Calculated properties

compound & space group & case & method & remark & result \\
\hline
InGaS3 & R3c & - & PBEsol & - & mean electron mass 0.07 m_e \\
L12 AuCu$_{3}$ & Pm$\bar{3}$m, #221 & +1.6% (001) biaxial strain, out-of-plane dimension fixed & PBE & doubtful & mean Fermi velocity 8.341 10⁵ m/s \\